r2SCAN on HSE06 geometries gives an iron–oxygen defect pair (Fe_Ga–O_N) in wurtzite GaN (charge 0, spin 2, about Cs symmetry, nucleus: Ga with 4 N at 1.90 to 1.96 Å, 3.28 Å from the atom with the most spin) an e²qQ/h for ⁶⁹Ga of -14.6 MHz and a site spin magnetisation (Voronoi-cell integration) of 0.001 electrons.